DFT results

- 4H-SiC [P63mc], F on C's site next to Sc on Si's site, 4H polytype, charge +1, spin 1/2, on the hexagonal site of C and the quasi-cubic site of Si, about Cs symmetry, nucleus: Sc with 4 C at 2.08 to 2.94 Å and 1 F at 2.12 Å, part of the defect, 3.0 Å from the atom with the most spin: HSE06 net unpaired spin inside the atomic Voronoi polyhedron 0.098 electrons, s-projected spin magnetization within the atom's PAW sphere 0.006 electrons, p-orbital spin population in the atom's PAW sphere 0.011 electrons, d-orbital spin population in the atom's PAW sphere 0.049 electrons
- hafnium(IV) oxide [Pca21, no. 29], F-H pair (F_O–H_i), charge -1, spin 1/2, on the O site with 3 Hf at a mean 2.10 Å, about C1 symmetry, nucleus: Hf with 6 O at 2.10 to 2.41 Å, 1 F at 2.13 Å and 1 H at 2.19 Å, 3.52 Å from the atom with the most spin: DD-PBE0 on HSE06 geometries (remark: this charge is never the stable one; the electron may be partly the host's own) net unpaired spin inside the atomic Voronoi polyhedron 0.177 electrons
- elemental silicon, Zn-Co pair (Zn_Si–Co_i), charge -1, spin 1, about C3v symmetry, nucleus: Si with 4 Si at 2.36 to 2.39 Å and 1 Co at 2.78 Å, 2.78 Å from the atom with the most spin, mean of 3 alike: PBEsol on HSE06 geometries net unpaired spin inside the atomic Voronoi polyhedron 0.004 electrons